DFT results

With r2SCAN+rVV10, we obtain for potassium gold iodide (K2AuI) [P2_1/m] a V/N of 36.4 Å³ per atom.